First-principles data

AgHgPd2Te2 (P4mm) / r2SCAN+rVV10 / modulus of rigidity (G) 18 GPa / elastic modulus 51 GPa
CoO(OH) (Pmn2_1) / DFT-r2SCAN / modulus of rigidity (G) 152 GPa / elastic modulus 372 GPa
Y2Cu2O5 (Pna21) / DFT-r2SCAN / modulus of rigidity (G) 53 GPa / elastic modulus 140 GPa
K2NaAlF6 (Fm-3m) / DFT-r2SCAN / modulus of rigidity (G) 34 GPa / elastic modulus 84 GPa
NbVGeC (P-3m1) / DFT-r2SCAN / modulus of rigidity (G) 102 GPa / elastic modulus 261 GPa
Ba2MnRuO6 (I4/mmm) / r2SCAN+U / modulus of rigidity (G) 86 GPa / elastic modulus 215 GPa
AlGe2TaO6 (R3) / DFT-r2SCAN / modulus of rigidity (G) 25 GPa / elastic modulus 62 GPa
Re2OsC (P-3m1) / DFT-r2SCAN / modulus of rigidity (G) 271.8 GPa / elastic modulus 671 GPa